Simulation summary

VInSbF6 [P3], -1% biaxial strain in the (0001) plane / LDA / total magnetic moment per atom 0.3 μB/atom
VPd3Au2 [Cmmm], on the lattice of TiPd3Au2 / BEEF-vdW / total magnetic moment per atom 0.3 μB/atom
SmRh3B [Pm-3m] / PBEsol+U (remark: doubtful: the cells may be in different spin or electronic states, so their differences needn't come from the stated change) / total magnetic moment per atom 1.0 μB/atom
CoCuNi2 [P2/m] / HSE06 (remark: doubtful: the cell isn't fully relaxed) / total magnetic moment per atom 0.9 μB/atom
CuAu-I-type PtMn, ε = +1.6% along [001], all other strain components zero / PBEsol / total magnetic moment per atom 0.0 μB/atom
VPt [Pm-3m], on the lattice of VRu / LDA+SOC / total magnetic moment per atom 0.2 μB/atom
K2VCl3F [Immm] / optB88-vdW (remark: not the ground state) / total magnetic moment per atom 0.4 μB/atom
Ni3Cu2 [R-3m], pressurized to 8 GPa / PBEsol / total magnetic moment per atom 0.2 μB/atom